Simulation summary

Tl2ICl in Fm-3m | r2SCAN meta-GGA | ε_∞: 5.86
NaLi2Sb in Fm-3m | HSE06 hybrid DFT | ε_∞: 7.99 | wavenumber of the lowest optical phonon at the Γ point: 140 1/cm | highest phonon frequency at Γ with the non-analytical term correction: 310 1/cm